{"compound": "Mg2AgAu", "space_group": "Fm-3m, #225", "method": "r2SCAN", "elastic constant (C11) [GPa]": 103, "elastic constant (C12) [GPa]": 72.9, "elastic constant (C44) [GPa]": 57.7}
{"compound": "Ti5S8", "space_group": "C2/m, #12", "method": "HSE06", "sizes of the largest moments within atomic spheres (Ti) [μB]": 0.52}
{"compound": "Mg3Pd2Cu", "space_group": "P4/mmm, #123", "method": "r2SCAN", "states at the Fermi level [per eV per atom]": 0.34}
{"compound": "YAg2SnS4", "space_group": "I-4m2, #119", "method": "r2SCAN", "colour CIELAB (L*)": 57, "colour CIELAB (a*)": 4, "colour CIELAB (b*)": -8, "colour CIELAB (C*)": 9}
{"compound": "Ti2TaBi", "space_group": "P4/mmm, #123", "method": "r2SCAN", "resistivity times mean free path along worst axis [×10⁻¹⁶ Ω m²]": 16.3}
{"compound": "AgGaSn2", "space_group": "P4/mmm, #123", "method": "r2SCAN", "elastic constant (C11) [GPa]": 74.5, "elastic constant (C12) [GPa]": 58.0, "elastic constant (C13) [GPa]": 49.2, "elastic constant (C33) [GPa]": 66.2, "elastic constant (C44) [GPa]": 11.3, "elastic constant (C66) [GPa]": 5.0}
{"compound": "Y2ScAl2", "space_group": "P4/mbm, #127", "method": "r2SCAN", "permittivity at 633 nm (ε1)": -3.9, "permittivity at 633 nm (ε2)": 9.4}
{"compound": "Cs3SrAg2(SCN)7", "space_group": "I-42m, #121", "method": "r2SCAN", "gap slope with pressure [meV/GPa]": 86.0, "theoretical gap slope with log volume [eV]": -1.31, "hydrostatic bulk modulus [GPa]": 15.2}